Computed values

SCAN+rVV10 run on Ga₂Al₂N₃As (P1, No. 1), neutral aluminum-on-arsenic antisite (next to 1 Al and 3 Ga), calculated in a cell of 32 atoms finished: average DOS within approximately ±0.4 eV of the Fermi level = 0.103 states/eV per atom
HSE06 run on Hf₃AlN (Cmcm, No. 63), substitutional lead on the aluminum site, substitution level 1/6 finished: average DOS within approximately ±0.4 eV of the Fermi level = 0.365 states/eV per atom